First-principles data

With HSE, we obtain for a (110)-oriented intermetallic FeIr₂Rh surface (space group Pmm2, No. 25) (film thickness 8.7 Å) (remark: not the ground state) a calculated energy band gap of 0.00 eV.

With GGA-PBEsol, we obtain for a neutral Ga-site vacancy (V_Ga) in intermetallic SrPtGa (space group P-6m2, No. 187) (pure-element reservoirs, 24-atom supercell) (remark: doubtful) an E_f of 1.57 eV.

Calculations on a (110) surface slab of intermetallic Sc₃Pd₂Zn (approx. thickness 9 Å, Cu instead of the outermost Pd) with HSE yield a density of states within about 0.2 eV of the Fermi energy of 0.646 states/eV per atom.

Calculations on a neutral Sc-site vacancy (V_Sc) in intermetallic ScZrNi₂ (space group Fm-3m, No. 225) (simulation box of 32 atoms) with GGA-PBEsol yield a density of states within about 0.4 eV of the Fermi energy of 0.827 states/eV per atom.

Calculations on Ga substituting for Sn in Hf6MnSn2 (space group P-62m) (1 in 6) with BLYP (remark: doubtful: it includes the strain energy of another functional's geometry) yield a ΔE_sub of -0.28 eV.

With GGA-PBEsol, we obtain for intermetallic Rh₄Ni (space group I4/m, No. 87) a bulk modulus of 282 GPa.

With HSE, we obtain for CdSnCl6 (space group R-3) an E_f of -1.00 eV per atom.

With r²SCAN, we obtain for intermetallic Pt₃CuAl₆ (space group P3m1, No. 156) an E_f of -0.88 eV per atom.